{"formula": "Sr3Cu4", "sg": "Cmcm", "xc": "r²SCAN", "number of electrons in occupied 3d states per Cu atom": 9.9, "band center ε_3d − E_F of occupied Cu states [eV]": -2.89}
{"formula": "SrPt4Ga6", "sg": "P-6m2", "xc": "r²SCAN", "intensity reflection coefficient at 450 nm [%]": 53, "intensity reflection coefficient at 550 nm [%]": 66, "intensity reflection coefficient at 633 nm [%]": 69, "intensity reflection coefficient at 650 nm [%]": 70}